Calculated properties

hydrogen interstitial (H_i) in amorphous In-Sc oxide with In:Sc = 5:1, mean across sites
functional: HSE06 (relaxed in HSE06)
remark: a learned potential made the glass; not checked against measurements; some of its traps are shallow in r2SCAN, and may ionise in a larger cell
energy of a hydroxyl with two nearby trapped electrons relative to the hydride in charge state -1: -0.42 eV

interstitial H in amorphous In-Zn oxide (In:Zn = 1:5), mean over sites
functional: r2SCAN meta-GGA
remark: a learned potential made the glass; not checked against measurements; some of its traps are shallow in r2SCAN, and may ionise in a larger cell
energy of a hydroxyl with two nearby trapped electrons relative to the hydride in charge state -1: -0.13 eV

interstitial hydrogen in amorphous indium–gallium–tin–zinc oxide, In:Ga:Sn:Zn = 2:1:1:2, mean across sites
functional: DD-PBE0
remark: a learned potential made the glass; not checked against measurements; some of its traps are shallow in r2SCAN, and may ionise in a larger cell
energy of a hydroxyl with two nearby trapped electrons relative to the hydride in charge state -1: -0.52 eV